[B3LYP-D4/C-PCM with no outer waters] aqueous [InBr(H₂O)₅]²⁺ ion, octahedral, singlet: In–Br bond length = 2.543 Å, length of the In–O(aqua) bond = 2.237 Å